Simulation summary

Task: estimate the PBEsol result for ruthenium atoms randomly occupying titanium lattice sites in titanium disilicide [Fddd] (36% of Ti sites, equivalent to 11.9 per 100 total lattice sites).
Answer: typical nearest-neighbor distance d(Ru–Ru) 3.19 Å, typical nearest-neighbor distance from Ru to Ti 3.13 Å, typical nearest-neighbor distance from Ru to Si 2.48 Å, typical nearest-neighbor distance d(Ti–Ti) 3.13 Å, typical nearest-neighbor distance from Ti to Si 2.52 Å and typical nearest-neighbor distance d(Si–Si) 2.48 Å